Simulation summary

1. Zr8Fe3Pt in C222: GGA-PBEsol formation energy -0.3 eV per atom